SrIrRhO6 (strontium iridium rhodium oxide) (P-31c); r2SCAN; volume: 13.9 Å³/atom
CrAl12 intermetallic (Im-3); PBEsol; density of states within about 0.4 eV of the Fermi level: 0.401 states/eV per atom; shear modulus (Hill average): 59.70 GPa; Young's modulus (Hill average): 147.9 GPa; elastic constant C11: 174.4 GPa; elastic constant C12: 54.30 GPa; elastic constant C44: 59.45 GPa
La2AuCu (Pmc21); r²SCAN+D3(BJ); density of states within about 0.2 eV of the Fermi level: 0.662 states/eV per atom
Nb2Sn2S7Se (P3m1); rev-vdW-DF2; volume: 21.1 Å³/atom
titanite-type CaGe2O5 (C2/c), pressurized to 16 GPa; MVS; electron effective mass: 0.38 m_e
Pb2SnHgTe4 (lead tin mercury telluride) (R-3m); SevenNet-0 (machine-learned potential) (remark: without LO-TO splitting); highest zone-center phonon: 134 cm-1
cubic perovskite SrSiO3; HSE06; electron effective mass: 0.33 m_e
Cu2Cr3SbSe8 (R-3m), parallel spins; WC; largest spin moment on one atom: 2.618 μB